Simulation summary

## H/Si(001)-(2×1), H-covered everywhere but the reaction site, reaction GeH4(g) → GeH3* + H* (dissociative adsorption; GeH3 goes to the Ge atom and H to the Si atom) at the two atoms of one dimer (bare Si and bare Ge), in-plane supercell area 2.36 nm²
transition-state theory on rev-vdW-DF2//r2SCAN+rVV10 results
remark: r2SCAN+rVV10 missed its lab check on barriers
log10 k_ads→TS (k in s⁻¹) at 800 °C: 10.4
log10 k_ads→TS (k in s⁻¹) at 1000 °C: 10.7

## otherwise H-saturated Si(110), reaction SiH3CH3(g) → SiH2CH3* + H* (dissociative adsorption) at two bonded surface atoms (bare Si and bare Si), in-plane supercell area 1.25 nm²
transition-state theory on HSE06-D3(BJ)//r2SCAN+rVV10 with a ωB97M-V cluster correction results
remark: r2SCAN+rVV10 missed its lab check on barriers
log10 k_ads→TS (k in s⁻¹) at 800 °C: 10.0
log10 k_ads→TS (k in s⁻¹) at 1000 °C: 10.3

## OH-terminated SiO2(101) (α-cristobalite, single silanols, 4.9 OH nm⁻²), etch step (*O)2(*S)SiF + HF(g) + H2O(g) → (*O)2SiF2 + *SH + H2O(g) (HF breaking the Si-S back bond, with H2O as the proton's relay; S in place of one of the site's O neighbours), A_cell = 1.63 nm²
transition-state theory on rev-vdW-DF2//r2SCAN+rVV10 results
remark: r2SCAN+rVV10 missed its lab check on barriers; the products lie above the transition state
log10 of the elementary-step rate constant in s⁻¹ from the adsorbed state at T = 25 °C: -3.1
log10 of the elementary-step rate constant in s⁻¹ from the adsorbed state at T = 250 °C: 3.4
log10 of the elementary-step rate constant in s⁻¹ from the adsorbed state at T = 600 °C: 6.8